At the DFT-r2SCAN level, OsSi2 (Cmce) shows an incompressibility of 221 GPa.